{"formula": "orthorhombic ZnSiN2", "sg": "Pna21", "xc": "mBJ", "median photon energy of the optical transitions [eV]": 10.49}
{"formula": "silicon diselenide (SiSe2)", "sg": "Ibam", "xc": "DFT (LDA)", "median photon energy of the optical transitions [eV]": 5.976}
{"formula": "MgBeZn2S4", "sg": "I-42m", "xc": "DFT (PBEsol)", "median photon energy of the optical transitions [eV]": 6.442}
{"formula": "phosphorus trifluoride (PF3)", "sg": "Ama2", "xc": "r2SCAN+D3(BJ)", "median photon energy of the optical transitions [eV]": 11.97}
{"formula": "HgCN2", "sg": "P21/c", "case": "-1.5% biaxial strain in the (001) plane", "xc": "optPBE-vdW", "median photon energy of the optical transitions [eV]": 5.845, "energy relative to the unstrained structure [meV/atom]": 1.873, "mean in-plane stress (negative in compression) [GPa]": -1.095}
{"formula": "nitrogen (N)", "sg": "C222_1", "case": "P = 1 GPa", "xc": "rev-vdW-DF2", "median photon energy of the optical transitions [eV]": 10.63}
{"formula": "NaCd2InS4", "sg": "Amm2", "xc": "B1WC", "median photon energy of the optical transitions [eV]": 6.532}
{"formula": "Cs4BiSbO5", "sg": "Cm", "xc": "DFT (PBEsol)", "median photon energy of the optical transitions [eV]": 6.902}
{"formula": "SnGe2SiS8", "sg": "P-4", "case": "on the lattice of SnGe2SiSe8", "xc": "DFT (r2SCAN)", "median photon energy of the optical transitions [eV]": 5.922}
{"formula": "CaCu2SiTe3S", "sg": "Pc", "xc": "DFT (r2SCAN)", "median photon energy of the optical transitions [eV]": 4.296}
{"formula": "CaNbVO6", "sg": "P1", "xc": "DFT (PBEsol)", "remark": "doubtful: it relaxed to a cell whose proportions differ from the given one's by over 8%", "median photon energy of the optical transitions [eV]": 6.452}
{"formula": "SiO2", "sg": "P6322", "case": "-0.8% uniaxial strain along [11-20]", "xc": "TASK", "median photon energy of the optical transitions [eV]": 17.24}
{"formula": "TiZr2S5Se", "sg": "Cm", "case": "under biaxial strain of -0.75% in the (001) plane", "xc": "r2SCAN+D3(BJ)", "median photon energy of the optical transitions [eV]": 3.198, "energy relative to the unstrained structure [meV/atom]": 0.798, "mean in-plane stress (negative in compression) [GPa]": -0.671}
{"formula": "zirconium disulfide (ZrS2)", "sg": "P-6m2", "xc": "r2SCAN+D3(BJ)", "median photon energy of the optical transitions [eV]": 4.915}
{"formula": "Cu2AlBS4", "sg": "C2", "xc": "TASK", "median photon energy of the optical transitions [eV]": 7.505}
{"formula": "wurtzite gallium arsenide", "case": "[0001]–[1-100] shear strain: +5.4%", "xc": "HSE06+BSE", "median photon energy of the optical transitions [eV]": 3.740}
{"formula": "chalcopyrite magnesium germanium arsenide", "xc": "mBEEF", "median photon energy of the optical transitions [eV]": 4.210}
{"formula": "CdSc2SnO6", "sg": "R3", "case": "-1% strain applied along the [0001] axis", "xc": "DFT (PBEsol)", "median photon energy of the optical transitions [eV]": 7.470, "energy relative to the unstrained structure [meV/atom]": 0.708, "tension-positive uniaxial stress [GPa]": -1.622}
{"formula": "NaGaTe2", "sg": "P-4m2", "case": "ε_biax = +1% in the (001) plane, all other strains zero", "xc": "DFT (r2SCAN)", "median photon energy of the optical transitions [eV]": 4.559, "energy relative to the unstrained structure [meV/atom]": 1.305, "mean in-plane stress (negative in compression) [GPa]": 0.659}
{"formula": "molybdenum trioxide-II", "case": "under biaxial strain of -1% in the (001) plane", "xc": "r2SCAN+rVV10", "median photon energy of the optical transitions [eV]": 5.895, "energy relative to the unstrained structure [meV/atom]": 2.076, "mean in-plane stress (negative in compression) [GPa]": -2.659}
{"formula": "Sc4P2SbAsO16", "sg": "Immm", "case": "+2.4% uniaxial strain along [010], other dimensions held", "xc": "DFT (r2SCAN)", "median photon energy of the optical transitions [eV]": 9.103, "energy relative to the unstrained structure [meV/atom]": 5.735, "tension-positive uniaxial stress [GPa]": 7.615}
{"formula": "α-CO", "sg": "P213", "case": "-1.2% uniaxial strain along [001]", "xc": "DD-RSH-CAM", "median photon energy of the optical transitions [eV]": 18.95}
{"formula": "Ca3Mg2Li2P4", "sg": "P-3m1", "xc": "G0W0+BSE", "median photon energy of the optical transitions [eV]": 4.779}
{"formula": "antimony trisulfide (Sb2S3)", "sg": "R-3c", "case": "P = 1.5 GPa", "xc": "HSE06+BSE", "median photon energy of the optical transitions [eV]": 3.721}
{"formula": "HfTiGe2O8", "sg": "I-4", "xc": "DFT (r2SCAN)", "median photon energy of the optical transitions [eV]": 7.965}
{"formula": "zinc metagermanate (ZnGeO3)", "sg": "Pnma", "xc": "DFT (PBEsol)", "median photon energy of the optical transitions [eV]": 8.951}
{"formula": "K2AuLiTe2", "sg": "C2/m", "xc": "DFT (PBEsol)", "median photon energy of the optical transitions [eV]": 4.271, "hole effective mass mh* harmonically averaged over directions [m_0]": 0.757}
{"formula": "Ba3Sn2GeF18", "sg": "R32", "xc": "DFT (r2SCAN)", "median photon energy of the optical transitions [eV]": 14.67}
{"formula": "beta-silver gallium oxide", "case": "ε_biax = +1% in the (100) plane, all other strains zero", "xc": "DFT (PBEsol)", "median photon energy of the optical transitions [eV]": 3.816, "energy relative to the unstrained structure [meV/atom]": 2.059, "mean in-plane stress (negative in compression) [GPa]": 2.757}
{"formula": "ordered Mo0.5W0.5S2", "sg": "P-6m2", "xc": "rev-vdW-DF2", "median photon energy of the optical transitions [eV]": 4.163}
{"formula": "Y5AgSe8", "sg": "I-4", "case": "[001]–[100] shear strain: +3.38%", "xc": "DFT (r2SCAN)", "median photon energy of the optical transitions [eV]": 4.668, "energy relative to the unstrained structure [meV/atom]": 2.177, "tangential stress [GPa]": 0.857}
{"formula": "sodium aluminum tungstate (NaAlW2O8)", "sg": "P-3m1", "xc": "DFT (r2SCAN)", "median photon energy of the optical transitions [eV]": 8.674}